DFT results

Cd4HgO5 in C2/m by DFT-r2SCAN -> smallest first-neighbour distance of mercury 2.413 Å, maximum distance from Hg to its first-shell neighbors 2.447 Å
HgCd2S2Te in Cm, no. 8 by DFT-HSE06 -> smallest first-neighbour distance of mercury 2.582 Å, maximum distance from Hg to its first-shell neighbors 2.804 Å
Cd5HgS3TeSe2 in Cm by DFT-HSE06 -> smallest first-neighbour distance of mercury 2.581 Å, maximum distance from Hg to its first-shell neighbors 2.655 Å
Hg3BiI3 in Pm by DFT-r2SCAN -> smallest first-neighbour distance of mercury 2.764 Å, maximum distance from Hg to its first-shell neighbors 3.219 Å
Cd2HgZnTe4 in Cm by DFT-HSE06 -> smallest first-neighbour distance of mercury 2.822 Å, maximum distance from Hg to its first-shell neighbors 2.835 Å